First-principles data

crystal  symmetry  functional  remark  bulk modulus [GPa]
Ga5InHg2Sr2  #5  r2SCAN  -  51
Tl4RhLaSi2  #123  PET-MAD-S 1.6 (machine-learned potential)  doubtful: it relaxed to a cell whose proportions differ from the given one's by over 8%  63